DFT results

[rev-vdW-DF2] an adlayer of OH on Si-terminated CoSi2(111), 1.12 nm² cell (remark: the surface itself rearranges; lies above a mixture of thinner and denser layers in rev-vdW-DF2): Φ at 11.7 adsorbates per nm² = 4.83 eV, average Bader charge per adsorbate at a coverage of 11.7 nm⁻² = -0.79 e
[HSE06 on r2SCAN geometries] low-density amorphous InGaZnO4 (5.53 g/cm³), Zn atom (bonded to 4 O and 1 H; to 4 O without the defect; 2.06 Å from the defect) at interstitial H (charge -1; as H on metal; nearest metals Zn at 1.7 Å, Zn at 1.9 Å, Zn at 2.1 Å, Ga at 2.7 Å and Zn at 2.7 Å) (remark: such values missed their lab check; a learned potential made the glass; usually not the lowest form at this charge; the sign means little, as η is near 1): zinc-67 quadrupolar coupling C_Q = -16.8 MHz
[HSE06 on r2SCAN+rVV10 geometries] Pca2_1 HfO2 (101) slab in vacuum (6 cation layers), 1 O²⁻ relocated to the positive face from the negative face for every 73 Å², 1 by 2 surface cell, polar direction parallel to c (remark: this method missed its lab check; the k-mesh can miss a band edge): IE from the bulk valence band edge (P⁺ face) = 7.74 eV, IE from the bulk valence band edge (P⁻ face) = 7.43 eV
[harmonic transition-state theory on r2SCAN+rVV10//rev-vdW-DF2] the reaction Ru(EtCp)2* → Ru(cyclo[C(CHCH3)CHCHCHCH])(EtCp)* + H* on Al-terminated RuAl(100) (remark: the same calculation in rev-vdW-DF2 missed its lab check on barriers; a bond is so stretched that an adsorbate may be little more than its pieces): log10(k_rev/s⁻¹) at 300 °C, per site at unit coverages = -3.6
[r2SCAN+rVV10] AlMe3 adsorbed on bare bixbyite In2O3(111), not dissociated, surface concentration 0.56E14 cm-2 (remark: not checked against measurements; counts from the monomer, though the vapour can be largely dimers; at best metastable, as a reacted form is lower in r2SCAN+rVV10): E_ads (negative for stable adsorption) = -2.45 eV
[PBE0-D3(BJ)//ωB97X-D3(BJ)] the gas-phase dissociative ionization e⁻ + Fe(CO)4(CNMe) → Fe(CO)3(CNMe) + CO⁺ + 2 e⁻, CNMe: methyl isocyanide (remark: the double hybrid and the other functionals disagree; a ground state's spin is unsure): reaction threshold energy from thermochemistry at 0 K = 15.58 eV
[HSE06 on r2SCAN geometries] amorphous In-Ga-Zn oxide (In:Ga:Zn = 5:1:6), In atom (bonded to 5 O; 3.27 Å from the defect) at interstitial H (charge -1; as H on metal; nearest metals Zn at 1.6 Å, In at 2.0 Å, Zn at 3.0 Å, Ga at 3.1 Å and Zn at 3.2 Å) (remark: such values missed their lab check, which had only other elements; a learned potential made the glass; usually not the lowest form at this charge): ¹¹⁵In C_Q = 367 MHz
[r2SCAN-D4/SMD//B3LYP-D4] the aqueous cleavage of the Si-N bond of Si(OH)2-NH in the ring Si(OH)2NH(SiH2NH) (a cluster model of silicon nitride) by HF, 3 further explicit waters, etchant at 1 mol/L, an alternative to the lowest path found, associative path (remark: this method missed its lab check; ωB97M-V's Si-N barriers are far below those from measured etch rates): ΔG‡ at 25 °C (maximum rise in G from the reactants or any prior minimum) = 17.1 kJ mol⁻¹
[LAK + Boltzmann transport with a constant mean free path] ZrTe3 [P2_1/m, monoclinic], r2SCAN-optimized geometry with lattice parameters b < a < c (remark: the same calculation in r2SCAN missed its lab check; without dispersion, so weakly bound layers or chains may lie too far apart; so anisotropic that a polycrystal's value can lie far from the mean; numerically unsure, as it hardly conducts in one direction): apparent carrier concentration from the magnitude of the mean Hall coefficient at 295 K = 0.194 ×10²² cm⁻³
[HSE06] wurtzite CdS [P63mc], interstitial Fe (remark: a lower state may be missing; this method missed its lab check on levels): emission FWHM at 300 K for hole capture in charge state +1 = 0.45 eV
[a collision-limit estimate on PBE0-D3(BJ)] gas-phase reaction Si(NMe2)(OH)3 → Si(NMe2)(OH)2 + OH (remark: not checked against measurements): upper bound on log10(k∞/s⁻¹) at 200 °C = -41.3, upper bound on log10(k∞/s⁻¹) at 300 °C = -30.9, upper bound on log10(k∞/s⁻¹) at 400 °C = -23.6
[r2SCAN+rVV10] tetragonal (P42/nmc) Hf0.5Zr0.5O2 with Sc on 6.25% of the cation sites and compensating vacancies on 1.56% of the O sites, clamped to the polar phase's (111) plane at +2% biaxial strain, in its own lowest orientation, one quasi-random Hf15Zr15Sc2O63 cell (remark: this method missed its lab check; the tetragonal cell is distorted, and is tetragonal only on average): mean strain-clamped static permittivity, electronic plus ionic = 33.8, clamped static out-of-plane κ for a fourfold axis about 55° to the film normal = 25.7, lowest principal clamped static permittivity ε^S = 19.7, ε2^S (static, ε1^S ≤ ε2^S ≤ ε3^S, principal values) = 31.9, largest eigenvalue of the static dielectric tensor at fixed strain = 49.9
[r2SCAN with HSE06 band edges] CuAu-I Ga0.5Al0.5As, Te dopant on an As site (TeAs), ordered alloy, at the chemical-potential limit that minimizes the defect formation energy, μ_Te = -0.34 eV and μ_As = -0.36 eV referenced to the elements (remark: not checked against measurements): formation energy at the VBM for charge state +1 = -0.43 eV, formation energy at the VBM for charge state -1 = 3.39 eV, formation energy with the Fermi level at midgap = 0.49 eV
[harmonic transition-state theory on RPBE//rev-vdW-DF2] SiClI2(ads) → SiClI(ads) + I(ads) on hexagonal MoSi2(10-11) (Si termination) (remark: the surface itself rearranges): base-10 logarithm of the forward reaction rate constant in s⁻¹ at 200 °C = 12.0, base-10 logarithm of the forward reaction rate constant in s⁻¹ at 300 °C = 12.2, base-10 logarithm of the forward reaction rate constant in s⁻¹ at 400 °C = 12.2, log10(k_rev/s⁻¹) at 300 °C, per site at unit coverages = 5.1
[ωB97X-D3(BJ)] gaseous GaCl2(NEt2)⁻, doublet, anion of: dichloro(diethylamido)gallium: Hirshfeld partial charge on gallium = 0.17 e, Hirshfeld charge q(Cl) per atom = -0.39 e, Hirshfeld charge on the NEt2 ligand = -0.40 e, Hirshfeld ρs(Ga) = 0.66, integrated spin density on each Cl atom (Hirshfeld partitioning) = 0.10, integrated Hirshfeld spin density on the diethylamido ligand = 0.14
[scalar-relativistic Hartree-Fock] two-atom system of uncharged N and Xe in free space, lowest-lying state found, measured from the free-atom dissociation limit (remark: not checked against measurements): energy relative to the separated atoms at R = 0.2 Å = 7036.5 eV, energy relative to the separated atoms at R = 0.25 Å = 4349.8 eV, energy relative to the separated atoms at R = 0.3 Å = 2871.5 eV, energy relative to the separated atoms at R = 0.35 Å = 2006.7 eV, energy relative to the separated atoms at R = 0.4 Å = 1455.5 eV, energy relative to the separated atoms at R = 0.45 Å = 1072.7 eV
[ωB97M(2)//PBE0-D3(BJ)] gas-phase reaction TeH(NEtMe) → TeH(NHMe) + C2H4 (remark: not checked against measurements): reaction enthalpy at 298 K = 84.9 kJ mol⁻¹
[ωB97M-V/SMD//B3LYP-D4] aqueous cleavage of the Si-O bond of Si(OPO(OH)2)(OSiH3)2-OSiH3 (a cluster model of SiO2) by HF with H3O⁺, explicit solvation by 3 extra waters, 1 molar etchant in preassociated form, associative channel (remark: this method missed its lab check): Gibbs free energy of the product complex relative to the separated reactants at 25 °C = -5.1 kJ mol⁻¹
[ωB97X-D3(BJ)] gaseous SnH2Br, name: bromodihydridotin: Hirshfeld partial charge on tin = 0.34 e, Hirshfeld charge q(H) per atom = -0.07 e, Hirshfeld partial charge on bromine = -0.19 e, Hirshfeld ρs(Sn) = 0.73, integrated spin density on each H atom (Hirshfeld partitioning) = 0.08, Hirshfeld ρs(Br) = 0.10
[r²SCAN] amorphous In-Ga oxide (In:Ga = 1:1), O atom (bonded to 3 In and 1 Ga; 3.68 Å from the defect) at an O vacancy (charge 0; the missing O was bonded to 3 Ga; nearest metals Ga at 1.5 Å, Ga at 1.7 Å, Ga at 2.5 Å, In at 3.0 Å and Ga at 3.3 Å) (remark: such values missed their lab check; a learned potential made the glass): ¹⁷O quadrupolar coupling constant C_Q = -1.92 MHz, asymmetry parameter of the nuclear quadrupole interaction = 0.71
[r²SCAN] H2 molecule at an interstitial site in amorphous InGaZnO with an In:Ga:Zn ratio of 1:4:1 (remark: a learned potential made the glass; not checked against measurements): σ of the lowest single-hop migration energy Em of H2 over void-adjacent sites (q = 0) = 0.53 eV, site-to-site standard deviation of the lowest barrier for splitting H2 into one metal-bonded hydrogen and a hydroxyl group in a single hop (sites beside voids, charge 0) = 0.29 eV
[r2SCAN+rVV10] (0001)-oriented wurtzite Al0.67Sc0.33N between short-circuited niobium-terminated NbN(111) electrodes, 8 cation layers, cation-ordered alloy with the minority species in zigzag chains, rocksalt-structured NbN strained into lattice match with the film, sharp-interface monodomain model, layers indexed from the interface at the tail of P (remark: not checked against measurements; the electrode is strained by up to 5.0%): LDOS at EF (cation plane 7) = 0.012 per eV per cation, LDOS at EF (cation plane 8) = 0.050 per eV per cation
[ωB97M-V//ωB97X-D3(BJ)] gas-phase dissociative electron attachment e⁻ + Ga(CH2Ph)Cl2 → Ga(CH2Ph)Cl⁻ + Cl (remark: not checked against measurements): reaction threshold energy from thermochemistry at 0 K = 2.03 eV
[ωB97M-V//ωB97X-D3(BJ)] gas-phase dissociative ionization e⁻ + ZnEt2(NH3) → ZnEt2 + NH3⁺ + 2 e⁻ (remark: not checked against measurements): reaction threshold energy from thermochemistry at 0 K = 10.45 eV